Computed values

With HSE06, we obtain for Ba$_{2}$Zn$_{2}$Ga$_{2}$Cr$_{7}$Sn$_{2}$O$_{22}$ (P$\bar{3}$m1, No. 164) a computed band gap of 0.00 eV.

With r2SCAN+rVV10, we obtain for the cesium gallium sulfide CsGa$_{3}$S$_{5}$ (P2$_{1}$/c, No. 14) a nearest neighbours (Ga–S) of 2.21 Å and a nearest neighbours (Cs–S) of 3.55 Å.

With r2SCAN, we obtain for CaAg$_{4}$Al$_{8}$ intermetallic (I4/mmm, No. 139) a volume of 17.6 Å³/atom.

With r2SCAN, we obtain for the bismuth vanadium oxide Bi$_{4}$V$_{2}$O$_{11}$ (P$\bar{1}$, No. 2) an electron mass (at 16° from the normal to the bc plane) of 1.1 m_e, an electron mass (at 9° from [01−1]) of 1.4 m_e and an electron mass (at 20° from [111]) of 1.5 m_e.

Calculations on CsKMnF4 (I4mm) with HSE06 yield a sizes of the largest moments within atomic spheres (Mn) of 4.23 μB.

Calculations on Ta4GaAlB2 (P-6m2) with r2SCAN yield an electrons per atom (filled shells, Al 3p) of 2.2, a band centre from the Fermi level (filled shells, Al 3p) of -2.88 eV, an electrons per atom (filled shells, B 2p) of 2.5 and a band centre from the Fermi level (filled shells, B 2p) of -3.31 eV.

Calculations on the rubidium yttrium plutonium oxide Rb$_{3}$YPu$_{2}$O$_{9}$ (P3m1, No. 156) with r2SCAN yield a magnetisation of 0.098 T.

With r2SCAN+rVV10, we obtain for the cesium sodium gadolinium iodide Cs$_{2}$NaGdI$_{6}$ (Fm$\bar{3}$m, No. 225) a field gradient Vzz (Cs) of 0.00 ×10²¹ V/m², a field gradient Vzz (Na) of 0.00 ×10²¹ V/m², a field gradient Vzz (Gd) of 0.00 ×10²¹ V/m², a field gradient Vzz (I) of 11.8 ×10²¹ V/m², a field gradient's asymmetry (I) of 0.00 and a quadrupole coupling size (I) of 197 MHz.

With r2SCAN+rVV10, we obtain for C$_{10}$H$_{6}$N$_{6}$O$_{3}$ (P$\bar{1}$, No. 2) a nearest neighbours (C–H) of 1.08 Å, a nearest neighbours (N–N) of 1.12 Å, a nearest neighbours (O–N) of 1.23 Å, a nearest neighbours (C–O) of 1.24 Å and a nearest neighbours (C–N) of 1.31 Å.

With r2SCAN shifted to the HSE06 gap, we obtain for Nb$_{4}$Pt$_{5}$Sn$_{5}$ intermetallic (I$\bar{4}$, No. 82) a computed onset above band gap of 0.36 eV, an onset of direct absorption at 10 per μm of 1.81 eV, a direct absorption at 589 nm of 50 per μm and an efficiency of an ideal solar cell 0.5 μm thick by direct absorption of 21.5 %.

With r2SCAN, we obtain for SrCaYBiO$_{6}$ (P$\bar{4}$n2, No. 118) a nearest neighbours (Bi–O) of 2.08 Å, a nearest neighbours (Y–O) of 2.18 Å, a nearest neighbours (Ca–O) of 2.49 Å and a nearest neighbours (Sr–O) of 2.66 Å.

With r2SCAN, we obtain for the lanthanum rhodium iridium boride La$_{2}$Rh$_{3}$Ir$_{3}$B$_{4}$ (P2/m, No. 10) a field gradient Vzz (La) of 33.9 ×10²¹ V/m², a field gradient's asymmetry (La) of 0.11, a quadrupole coupling size (La) of 169 MHz and a highest NQR line (La) of 36.1 MHz.

With HSE06, we obtain for (C6H10O4N2)Cl2 (P-1) a computed band gap of 4.31 eV.

With r2SCAN+rVV10, we obtain for CaSnSe$_{2}$F (P4/nmm, No. 129) a states at Fermi level with spin-orbit coupling of 0.12 per eV per atom.

Calculations on the yttrium rhodium germanide Y$_{2}$Rh$_{3}$Ge$_{5}$ (Ibam, No. 72) with r2SCAN yield a plasma frequency of 2.68 eV, a rms Fermi velocity of 3.28 ×10⁵ m/s, a resistivity times mean free path of 25.1 ×10⁻¹⁶ Ω m², a lowest plasma frequency of 2.38 eV, a highest plasma frequency of 2.90 eV and a resistivity times mean free path along best axis of 22.0 ×10⁻¹⁶ Ω m².

Calculations on HoCoGa$_{5}$ intermetallic (P4/mmm, No. 123) with r2SCAN yield a nearest neighbours (Co–Ga) of 2.44 Å and a nearest neighbours (Ho–Ga) of 2.95 Å.

With r2SCAN, we obtain for MnRh$_{12}$Pt$_{3}$ intermetallic (P4/mmm, No. 123) a nearest neighbours (Mn–Rh) of 2.68 Å, a nearest neighbours (Rh–Rh) of 2.68 Å and a nearest neighbours (Rh–Pt) of 2.70 Å.

Calculations on Ca3MnI8 (R-3m) with r2SCAN+U+rVV10 yield a computed band gap of 3.30 eV.

Calculations on the hafnium tin oxide HfSnO$_{3}$ (R$\bar{3}$, No. 148) with r2SCAN+rVV10 shifted to the HSE06 gap yield a refractive index at 589 nm (across c) of 2.23 and a refractive index at 589 nm (along c) of 2.08.

With r2SCAN+rVV10, we obtain for ZnPt(NH3)4(C2O4)2·4H2O (Immm) an electrons per atom (filled shells, N 2p) of 4.3, a band centre from the valence band top (filled shells, N 2p) of -6.02 eV, an electrons per atom (filled shells, H 1s) of 0.4, a band centre from the valence band top (filled shells, H 1s) of -7.31 eV, an electrons per atom (filled shells, Zn 3d) of 10 and a band centre from the valence band top (filled shells, Zn 3d) of -4.03 eV.

Calculations on C$_{8}$H$_{11}$FeO$_{5}$ (P2$_{1}$/m, No. 11) with r2SCAN+rVV10 yield an energy of formation of -0.57 eV/atom.

Calculations on CaAg(SO4)2 (P-1) with r2SCAN yield a gap slope with pressure of -19.3 meV/GPa, a computed gap slope with log volume of 0.35 eV, a computed least direct gap slope with log volume of 0.21 eV, a log moment slope with log volume of 0.43 and a hydrostatic bulk modulus of 18.3 GPa.

With r2SCAN, we obtain for the barium copper arsenide BaCu$_{6}$As$_{4}$ (I4/mmm, No. 139) a states at the Fermi level of 0.42 per eV per atom.

With r2SCAN, we obtain for the platinum boride Pt$_{6}$B (C2/c, No. 15) a plasma frequency of 5.63 eV, a rms Fermi velocity of 4.28 ×10⁵ m/s, a resistivity times mean free path of 7.69 ×10⁻¹⁶ Ω m², a lowest plasma frequency of 5.07 eV, a highest plasma frequency of 5.93 eV and a resistivity times mean free path along best axis of 7.11 ×10⁻¹⁶ Ω m².

Calculations on C$_{12}$H$_{16}$Cu$_{2}$N$_{8}$ (Fdd2, No. 43) with r2SCAN+rVV10 yield a field gradient Vzz (Cu) of 6.90 ×10²¹ V/m², a field gradient's asymmetry (Cu) of 0.86, a quadrupole coupling size (Cu) of 36.7 MHz and a highest NQR line (Cu) of 20.5 MHz.

With r2SCAN, we obtain for the rhodium boride RhB (Pnma, No. 62) a colour CIELAB (L*) of 80, a colour CIELAB (a*) of 1, a colour CIELAB (b*) of 2 and a colour CIELAB (C*) of 2.

With r2SCAN with spin–orbit coupling, we obtain for the vanadium iron silicide VFe$_{5}$Si$_{4}$ (P4/mmm, No. 123) an orbital moments (spins along c, V) of -0.002 μB and an orbital moments (spins along a, V) of -0.004 μB.

With r2SCAN, we obtain for the holmium nickel boride Ho$_{4}$NiB$_{14}$ (P4/mnc, No. 128) an energy of formation of -0.70 eV/atom.

Calculations on C$_{15}$H$_{16}$N$_{2}$O$_{4}$ (P$\bar{1}$, No. 2) with r2SCAN+rVV10 yield a volume of 8.6 Å³/atom.

With r2SCAN, we obtain for V$_{3}$Ni$_{5}$ intermetallic (Cmmm, No. 65) an elastic constant (C44) of 141 GPa, an elastic constant (C55) of 136 GPa and an elastic constant (C66) of 120 GPa.

Calculations on the sodium lead indium chloride Na$_{2}$PbInCl$_{5}$ (Cmc2$_{1}$, No. 36) with r2SCAN+rVV10 yield a field gradient Vzz (Pb) of -3.77 ×10²¹ V/m², a field gradient's asymmetry (Pb) of 0.17, a field gradient Vzz (In) of -4.86 ×10²¹ V/m², a field gradient's asymmetry (In) of 0.94, a quadrupole coupling size (In) of 90.8 MHz and a highest NQR line (In) of 14.0 MHz.

Calculations on Sc$_{10}$C$_{3}$Bi$_{4}$ (I4/mmm, No. 139) with r2SCAN yield an elastic constant (C11) of 187 GPa, an elastic constant (C12) of 40.7 GPa, an elastic constant (C13) of 38.0 GPa, an elastic constant (C33) of 175 GPa, an elastic constant (C44) of 36.1 GPa and an elastic constant (C66) of 61.9 GPa.